Simulation summary

1. iridium (Fm-3m), N–N interstitial–interstitial complex, 108-site supercell: RPBE on rescaled r2SCAN geometries (remark: not checked against measurements; the interaction reaches far, so further shells and periodic images may matter; only an order of magnitude, with no vibrational entropy) log₁₀ K_pair at 100 °C (dilute-limit equilibrium ratio of pair concentration to the product of isolated-solute concentrations, all per host atom) 4.2, log₁₀ K_pair at 400 °C (dilute-limit equilibrium ratio of pair concentration to the product of isolated-solute concentrations, all per host atom) 2.3
2. one Ag atom on a free-standing trigonal-prismatic (1H) MoS2 monolayer with two adjacent S top-bottom pairs missing: rev-vdW-DF2 on r2SCAN+rVV10 geometries (remark: the same calculation in r2SCAN+rVV10 missed its lab check; a lower state that displaces an atom of the sheet isn't counted) E_ads at the most favorable site, referenced to the isolated atom, positive for binding 2.49 eV, energy at the global minimum site vs. adatom on the pristine sheet -1.78 eV
3. TiN (Fm-3m), in tension along [211], other stresses relaxed: DFT (r2SCAN) interatomic distance of the most elongated Ti-N neighbor pair at 0% strain in tension 2.116 Å, interatomic distance of the most elongated Ti-N neighbor pair at 1% strain in tension 2.127 Å, interatomic distance of the most elongated Ti-N neighbor pair at 2.5% strain in tension 2.144 Å, interatomic distance of the most elongated Ti-N neighbor pair at 5% strain in tension 2.177 Å, interatomic distance of the most elongated Ti-N neighbor pair at 7.5% strain in tension 2.214 Å, interatomic distance of the most elongated Ti-N neighbor pair at 10% strain in tension 2.258 Å
4. amorphous TiO2 with 4.1 OH/nm², reaction O-[C3H9Si]* + Ti(NMe2)4 → O-Ti(NMe2)3* + [C3H9Si]NMe2 (Ti(NMe2)4 = tetrakis(dimethylamido)titanium) at a full inhibitor layer of (dimethylamino)trimethylsilane (bound by SiMe3(NMe2) + H* → SiC3H9* + C2H7N; 3.4 per nm²), 1.46 nm² cell: r2SCAN+rVV10 (remark: an unconfirmed saddle; one patch of a glass that a learned potential made) length of the reacting Si–N bond in the transition-state structure 2.09 Å, length of the reacting Ti–O bond in the transition-state structure 3.04 Å, length of the reacting Si–O bond in the transition-state structure 1.77 Å, length of the reacting Ti–N bond in the transition-state structure 2.09 Å
5. a 3-atom Nb cluster on monolayer h-BN, lowest form found, unreacted with the surface: rev-vdW-DF2 (remark: the same calculation in r2SCAN+rVV10 missed its lab check) energy per atom to break the cluster up completely into isolated adatoms on the surface 3.17 eV, adatom detachment energy (one atom, final state an isolated adatom) 5.16 eV, formation energy per atom with respect to bulk metal 3.13 eV
6. amorphous InGaO_x (In/Ga = 2/1), O atom (bonded to 4 In; 2.76 Å from the defect) at an O vacancy holding one H (charge +1; as H on metal; the missing O was bonded to 2 In and 1 Ga; nearest metals In at 1.9 Å, In at 2.1 Å, Ga at 2.6 Å, Ga at 3.1 Å and Ga at 3.3 Å): DFT (r2SCAN) (remark: not checked against measurements; a learned potential made the glass; without the cell's charged background, about 0.2 eV higher per unit of positive charge; with the core hole its sign may differ) initial-state O 1s core-level binding energy shift relative to the O average in the defect-free film -0.14 eV, initial-state O 1s core-level shift (CLS) from the same atom's binding energy in the pristine structure -0.02 eV
7. 4H-carborundum (P63mc), magnesium atom occupying a silicon lattice site, 4H polytype, charge +1, spin 3/2, on the quasi-cubic site of Si, about C3v symmetry, nucleus: C with 4 Si at 1.90 to 1.92 Å, 3.15 Å from the atom with the most spin: PBEsol on HSE06 geometries ¹³C Fermi contact term a 2.19 MHz, ¹³C anisotropic hyperfine parameter b (A∥ = a + 2b) -1.11 MHz, N↑ − N↓ in the atom's Voronoi cell 0.066 electrons
8. Ge-doped SrTiO3 perovskite (1 Ge replacing Ti per 4 f.u.), stress-free, space group P4/m: r2SCAN+rVV10 (remark: not checked against measurements) O-projected weight of the valence band edge 0.99, Ti contribution to the conduction band minimum 0.96